Simulation summary

compound  symmetry  case  theory  m_Rh at the TS [μB]  defect relaxation volume in the saddle-point configuration [Å³]  minimum Rh-Si distance at the transition state [Å]  minimum Rh-Ti distance at the transition state [Å]
Ti5Si3  P63/mcm  Rh migration by the vacancy mechanism, on Ti's site, paired with a vacancy of Ti  DFT-r2SCAN  0  0.8  2.26  2.56